crystal  symmetry  system  functional  remark  surface energy per unit area [J m⁻²]
Zr2CoS4  Cm  (010) surface, 3.6 Å film  GGA-PBEsol  -  0.89
SrLaCu2Sb2  P-3m1  (11-20) surface, 8.8 Å film  HSE  doubtful: it includes the strain energy of another functional's geometry  0.93
Ba4SnF10  I4/m  (100) surface, 9.6 Å film  GGA-PBEsol  -  0.76
CrNbTe5  No. 11  (0 1 0) facet, 9.6 Å thick film  PET-OMat-S (machine-learned potential)  -  0.55